First-principles data

Compound; Space group; Functional; Result
La2Zn17; R-3m; r²SCAN; "elastic constant (C11) 168 GPa; elastic constant (C12) 55.2 GPa; elastic constant (C13) 41.1 GPa; elastic constant (C33) 177 GPa; elastic constant (C44) 58.8 GPa; elastic constant (C14) -1.1 GPa"
La3Te4Br; Pnma; r2SCAN+rVV10; "mean Bader charge (La) 1.76 e; mean Bader charge (Te) -1.13 e; mean Bader charge (Br) -0.73 e"